Computed values

| Formula | Symmetry | Case | Functional | net magnetization [μB/atom] |
|---|---|---|---|---|
| tetragonal Ga₂Mn | P4/mmm, no. 123 | - | r2SCAN+SOC | 0.7 |
| tetragonal Zn₂CuMgO₄ | I4̄2m, no. 121 | - | PBEsol+SOC | 0.1 |
| rhombohedral CoNi₇ | R3̄m, no. 166 | at the lattice parameters of Fe₇Co | HSE | 1.0 |
| rhombohedral InNi₆ | R3̄, no. 148 | - | r²SCAN | 0.5 |